Simulation summary

amorphous Si3N4 with 4.3 NH2 and 4.3 NH per nm², etch step (*N)SiF3 + HF(g) + HF(g) → *NH + HF(g) + SiF4(g) (HF breaking the last Si-N back bond, with a second HF as the proton's relay; once the site has reacted with 2 HF), at the Si that starts bonded to F at 1.57, F at 1.58, F at 1.59 and N at 1.68 Å, whose 1.68 Å bond breaks, 1.16 nm² cell by r2SCAN+rVV10 (remark: not checked against measurements; its edge-sharing tetrahedra may be unusually reactive; one patch of a glass that a learned potential made; one site of one small amorphous model; the by-product is still bonded; the reference surface relaxed to a lower form; the surface is metastable, as it has a lower form) -> reaction energy (from the separated reactants to the adsorbed products, before desorption) -1.29 eV
otherwise clean Si(001)-2×1, with its top layer of Ge, reaction Ga(C2H5)2* → GaC2H5* + H* + C2H4(g) (β-hydride elimination; the group's β H atom goes to a surface Ge atom that is three or more bonds from its site) at the two atoms of one dimer (Ge-Ga(C2H5)2 and Ge-H), 2.36 nm² cell by r2SCAN+rVV10 (remark: not checked against measurements; the surface rearranged as it relaxed) -> reaction energy (to the separated products) 0.57 eV, reaction energy (to the adsorbed products, before desorption) 0.11 eV, desorption energy of the gaseous product 0.47 eV
reaction Al(Me-amd)(C2H5)2* → Al(Me-amd)(C2H5)* + C2H5* on Al-terminated Ni2Al3(10-11), Me-amd: N,N'-dimethylacetamidinate by optB88-vdW//rev-vdW-DF2 (remark: this method puts whole depositions too far uphill) -> reaction energy (each species adsorbed separately) -0.81 eV
α-cristobalite SiO2(101) with 4.9 single silanols per nm², reaction Mg-O-H* + ZrCl4 → Mg-O-ZrCl3* + HCl (next cycle's ligand exchange; following O-H* + MgCp2 → O-Mg(C5H5)* + CpH and then O-Mg(C5H5)* + H2O → O-Mg(OH)* + CpH; the grafted Mg is bonded to two O and one OH of the surface), 1.63 nm² cell by RPBE//r2SCAN+rVV10 (remark: not checked against measurements; the reference surface relaxed to a lower form; the starting fragment isn't quite the equation's; the surface rearranged as it relaxed) -> reaction energy (from the separated reactants to the separated products) 0.54 eV
α-AlF3(01-12) at its fivefold site, ligand transfer F* + HBr → Br* + HF, which hands Br to a top Al atom (originally bonded to 5 F), 1.92 nm² cell by ωB97M-V//r2SCAN+rVV10 (remark: not checked against measurements; the ligand ends on another atom) -> reaction energy (from the most strongly bound state found to the separated products) 1.51 eV
the reaction BH3* → BH2* + H* on Rh(111) precovered with 1.3 hfac per nm², 1.57 nm² cell, hfac: hexafluoroacetylacetonate by RPBE//rev-vdW-DF2 (remark: not checked against measurements) -> reaction energy (each species adsorbed separately) -0.10 eV
Ge(001)-(2×1)-H surface, reaction GeH3(g) + H* → GeH4(g) (abstraction by a radical) at a surface Sn atom next to Ge, periodic surface cell, 2.56 nm² by HSE06-D3(BJ)//r2SCAN+rVV10 with a ωB97M-V cluster correction (remark: not checked against measurements) -> reaction energy (from the separated reactants to the separated products) -0.88 eV, reaction energy (from the separated reactants to the adsorbed products, before desorption) -1.08 eV, desorption energy of the gaseous product 0.20 eV
clean (111)A surface of InP with 2×2 reconstruction, reaction GaCl3(g) → GaCl2* + Cl* (dissociative adsorption; GaCl2 goes to the P atom and Cl to the In atom) at two bonded surface atoms (bare In and bare P), periodic surface cell, 1.80 nm² by ωB97M-V//r2SCAN+rVV10 (remark: not checked against measurements; other bonds change too) -> reaction energy (from the separated reactants to the product) -2.79 eV
the reaction CH3CH2I* → CH3CHI* + H* on Ru(0001) precovered with 11.8 F per nm², 1.02 nm² cell by optB88-vdW//rev-vdW-DF2 (remark: not checked against measurements) -> reaction energy (each species adsorbed separately) 1.69 eV
(110)-oriented GaP surface, otherwise free of adsorbates, reaction Al(CH3)2* → AlCH3* + CH3* (decomposition of an adsorbed fragment; the group's CH3 moves to a surface Ga atom that is bonded to its site, and its Al atom bonds to a surface P atom that is two bonds from its site) at two bonded surface atoms (Ga-CH3 and P-Al(CH3)2), slab area 1.25 nm² per cell by rev-vdW-DF2//r2SCAN+rVV10 (remark: not checked against measurements; the initial surface has a lower form; the surface rearranged as it relaxed) -> reaction energy 0.06 eV
dissociation of Ta(CH3)2(NH)Cl2* into Ta(CH3)2NCl2* and H* on N-terminated ε-TaN(10-11) by RPBE//rev-vdW-DF2 (remark: this method puts whole depositions too far uphill) -> reaction energy (each species adsorbed separately) -0.92 eV
amorphous GeS2, reaction Ge-S + H2 → Ge-H + H-S of one molecule with one Ge-S bond, at one 2.26 Å bond picked as typical, with the attacked Ge bonded to 4 S, and the leaving S to 2 Ge at an angle of 83° to the bond by PBE0-D3(BJ) on r2SCAN+rVV10 geometries (remark: the same calculation in r2SCAN+rVV10 missed its lab check on reaction energies; a learned potential made the glass) -> reaction energy (from the free gas and the empty glass, negative if favourable) 0.34 eV
Cl-terminated rutile TiO2(110) with terminal and bridging chlorine coverages of 2.6 and 2.6 nm⁻², respectively, etch step *TiCl2 + *O + HF(g) + HF(g) → *TiCl2-F + *O-H + HF(g), where F is shared with Ti (HF splitting its H-F bond over TiCl2 and O, with a second HF as the proton's relay), starting coordination of one Ti at the site: 4 O at 1.83, 1.84, 1.96, 2.01 Å + 2 Cl at 2.47, 2.50 Å, A_cell = 1.15 nm² by HSE06-D3(BJ)//r2SCAN+rVV10 (remark: not checked against measurements; includes the strain of a crowded layer; other bonds change too; sensitive to the slab's thickness; the product isn't quite the equation's) -> reaction energy (from the separated reactants to the separated products) -0.44 eV, reaction energy (from the separated reactants to the adsorbed products, before desorption) -1.40 eV, desorption energy of the gaseous product 0.96 eV
hydroxylated hexagonal La2O3(0001), with 10.0 OH per nm², etch step *La + *OH + HCl(g) → *La-Cl + H2O(g) (HCl turning OH into H2O), supercell cross-section 1.20 nm² by rev-vdW-DF2//r2SCAN+rVV10 (remark: not checked against measurements; the surface has many forms, and lower ones may exist; the surface is metastable, as it has a lower form) -> reaction energy (from the separated reactants to the separated products) -1.19 eV, reaction energy (from the separated reactants to the adsorbed products, before desorption) -1.50 eV
Si(100) 2×1 with both atoms of every dimer bearing one F, etch step F(g) → F (on its neighbour Si), with the surface's Si-Si parted (the first reaction of F• near the Si-Si dimer bond of (*O)(*Si)(*SiF)SiF; O inserted in one of its back bonds), 1.18 nm^2 surface supercell by HSE06-D3(BJ)//r2SCAN+rVV10 with a CCSD(T) cluster correction (remark: not checked against measurements; its electronic state is in doubt) -> reaction energy (from the separated reactants to the product) -3.40 eV
N2H4* → NH2NH* + H* on Mo(321) precovered with 12.6 NH/nm², cell cross-section 1.11 nm^2 by r2SCAN+rVV10//rev-vdW-DF2 (remark: not checked against measurements) -> reaction energy (each species adsorbed separately) -1.35 eV
splitting of surface-bound SiH2OCH(CH3)2 into surface-bound SiHOCH(CH3)2 and one hydrogen adatom on the silicon/titanium-terminated (131) face of C54 TiSi2 (a-axis shortest, c-axis longest) by optB88-vdW//rev-vdW-DF2 (remark: not checked against measurements) -> reaction energy (each species adsorbed separately) 0.10 eV
surface reaction SiH3CH3(a) → CH3(a) + SiH3(a) on Si-terminated NiSi2(111) with Cl preadsorbed at 9.5 atoms nm⁻², cell cross-section 1.15 nm^2 by RPBE//rev-vdW-DF2 (remark: not checked against measurements; the surface itself rearranges; the layer rearranges into a higher form than its reference, and a lower one may exist) -> reaction energy (each species adsorbed separately) 2.57 eV
amorphous Si2N2O with 1.7 NH2, 3.4 OH and 3.4 NH per nm², etch step (*NH)(*O)SiF2 + HF(g) + NH3(g) → (*NH)SiF3 + *OH + NH3(g) (HF breaking the Si-O back bond, with NH3 as the proton's relay; once the site has reacted with 1 HF), at the Si that starts bonded to F at 1.58, F at 1.60, O at 1.62 and N at 1.68 Å, whose 1.62 Å bond breaks, 1.18 nm² cell by HSE06-D3(BJ)//r2SCAN+rVV10 (remark: not checked against measurements; one patch of a glass that a learned potential made; one site of one small amorphous model; the surface is metastable, as it has a lower form) -> reaction energy (from the separated reactants to the separated products, at the best site found) -0.67 eV
reaction C2H2* → 2 CH* on Al/Cu-terminated η2-CuAl(001) (axes b < c < a) by RPBE//rev-vdW-DF2 (remark: not checked against measurements) -> reaction energy (each species adsorbed separately) 0.42 eV
dissociation of adsorbed BHF into adsorbed BF and H on Ir(100) by rev-vdW-DF2 (remark: not checked against measurements) -> reaction energy (each species adsorbed separately) -1.71 eV
reaction Al(CH3CH(CH2)CH3)2(acac)* → Al(CH3CH(CH2)CH3)2* + acac* on Al/Cu-terminated θ-CuAl2(101), acac: acetylacetonate by r2SCAN+rVV10//rev-vdW-DF2 (remark: this method puts whole depositions too far uphill) -> reaction energy (each species adsorbed separately) 0.02 eV
reaction Ru(Cp)* → Ru* + (Cp)* on Al-terminated RuAl(100) precovered with 7.4 Al per nm², cell cross-section 1.07 nm^2 by rev-vdW-DF2 (remark: this method puts whole depositions too far uphill) -> reaction energy (each species adsorbed separately) 1.69 eV
bare GaSb(110), etch step (*Sb)2(*SbH)GaCl → the surface without it + GaCl(g) (GaCl leaving; once the site has reacted with 1 HCl), 1.58 nm² cell by HSE06-D3(BJ)//r2SCAN+rVV10 (remark: not checked against measurements; it's only for a move to another site) -> reaction energy (to the adsorbed products, before desorption) 1.19 eV
otherwise H-terminated InN(0001)-(2×2) with N adatoms, reaction CH3* + H* → CH4(g) (recombinative desorption) at an adatom and the nearest rest atom (N-CH3 and In-H), periodic surface cell, 1.30 nm² by rev-vdW-DF2//r2SCAN+rVV10 (remark: not checked against measurements; a structure isn't fully relaxed) -> reaction energy (to the separated products) 1.34 eV, desorption energy of the gaseous product 0.18 eV
Si3H8* ⟶ SiH3SiH2SiH2* + H* on a 5.1 nm⁻² F-precovered, Si-terminated IrSi(011) surface (b < a < c), cell cross-section 1.57 nm^2 by RPBE//rev-vdW-DF2 (remark: not checked against measurements; an adsorbed state may be short-lived; it may split as it lands) -> reaction energy (each species adsorbed separately) -1.39 eV
the reaction CHC* → C2* + H* on Si-terminated NbSi2(10-12) precovered with 11.7 Si per nm², 1.53 nm² cell by RPBE//rev-vdW-DF2 (remark: not checked against measurements; the surface itself rearranges; the layer rearranges into a lower form than its reference; the layer has a lower arrangement that the search missed) -> reaction energy (each species adsorbed separately) 0.32 eV
amorphous Si4O5N2, reaction Si-N + HCl → Si-Cl + H-N of one molecule with one Si-N bond, at one 1.75 Å bond picked for a low transition state, with the attacked Si bonded to 2 O and 2 N, and the leaving N to 3 Si at angles of 115° and 129° to the bond by rev-vdW-DF2 on r2SCAN+rVV10 geometries (remark: the same calculation in r2SCAN+rVV10 missed its lab check on reaction energies; a learned potential made the glass; the attacked bond doesn't fully break) -> reaction energy (from the free gas and the empty glass, negative if favourable) -0.17 eV
reaction Ni(dmap)2* → Ni(dmap)* + dmap* on Ni/Si-terminated NiSi(111) precovered with 10.4 O per nm², 1.54 nm² cell, dmap: 1-dimethylamino-2-propoxide by r2SCAN+rVV10//rev-vdW-DF2 (remark: this method puts whole depositions too far uphill; the surface itself rearranges; the layer rearranges into a lower form than its reference; an adsorbed state may be short-lived; the layer has a lower arrangement that the search missed; may include a further rebuilding of the surface) -> reaction energy (each species adsorbed separately) -3.24 eV
splitting of chemisorbed CH3NCH2 into adsorbed CH3NCH and a hydrogen adatom on Al-terminated NiAl(100) by RPBE//rev-vdW-DF2 (remark: not checked against measurements) -> reaction energy (each species adsorbed separately) -0.24 eV
dissociation of adsorbed Hf(NH3)I2 into adsorbed Hf(NH3)I and I on the Hf/N-terminated HfN(100) surface by optB88-vdW//rev-vdW-DF2 (remark: this method puts whole depositions too far uphill) -> reaction energy (each species adsorbed separately) 0.44 eV
the reaction SiH2Cl* → SiH2* + Cl* on Si/Ti-terminated Ti5Si3(0001) by optB88-vdW//rev-vdW-DF2 (remark: not checked against measurements; the program warned about an electronic state) -> reaction energy (each species adsorbed separately) -1.06 eV